Formula & Symmetry & System & experiment & Theory & Remark & Result \\
\hline
C2Ti3Tl2V3 & P-4m2, #115 & - & - & PET-OMat-S (machine-learned potential) & - & stiffness matrix element C44 47.27 GPa; isotropic Poisson ratio (VRH) 0.340; polycrystalline longitudinal elastic wave velocity v_l 5.158 km s⁻¹; transverse elastic wave velocity in the polycrystal 2.538 km s⁻¹; θ_D from the mean sound velocity 347.9 K \\
AlBe & P-6m2, #187 & at 2 GPa & - & DFT (LDA) & - & mean atomic volume 12.1 Å3/atom \\
L12 In3Y & - & - & - & MACE-MPA-0 (machine-learned potential) & - & polycrystalline longitudinal elastic wave velocity v_l 3.682 km s⁻¹; transverse elastic wave velocity in the polycrystal 2.110 km s⁻¹; θ_D from the mean sound velocity 238.3 K \\
Cu2Al2S3Se & C2 & - & - & PET-OMat-S (machine-learned potential) & without LO-TO splitting & highest Γ-point phonon frequency 420 cm^-1 \\
GeSi3Ti2Zr2 & Pm, #6 & - & - & DFT-PBEsol & - & min. Ti–1NN distance 2.563 angstrom; maximum first-shell bond length around titanium 2.827 angstrom \\
fcc platinum & - & - & shear modulus 64 GPa (fcc), Young's modulus 165 GPa (298 K), C11 347 GPa (fcc), C12 250.7 GPa (fcc, 298 K) & DFT-r2SCAN & - & average DOS within approximately ±0.2 eV of the Fermi level 1.747 states/eV per atom; Fermi velocity averaged over the Fermi surface 4.293 10⁵ m/s; G_VRH 54.93 GPa; Young's modulus E in the Hill approximation 154.5 GPa; stiffness matrix element C11 334.4 GPa; stiffness matrix element C12 244.4 GPa \\
CdSbSnBr & Pmmn & -0.75% uniaxial strain along [010] & - & DFT-PBEsol & - & mean atomic volume 27.3 Å3/atom \\
Pt2SSe5Sn & - & two-dimensional crystal, +0.5% uniaxial strain in its plane, at right angles to a shortest lattice vector & - & DFT-PBE & doubtful: the k-points may have missed a band edge, or a crossing of bands & EA 4.58 eV \\